Calculated properties

* Co3Ge2Mn3 (space group Amm2): PBEsol (remark: doubtful: it includes the strain energy of another functional's geometry) formation energy -0.09 eV per atom
* ordered Mg0.5Zn0.5Se (space group R3m): LAK formation energy -1.16 eV per atom
* ordered NbMoS0.5Se3.5 (space group P3m1): PBE+rVV10L (remark: doubtful: it includes the strain energy of another functional's geometry) formation energy -0.77 eV per atom
* AgCd2GaS4 (space group Pmn21): SCAN (remark: doubtful: it includes the strain energy of another functional's geometry) formation energy -0.69 eV per atom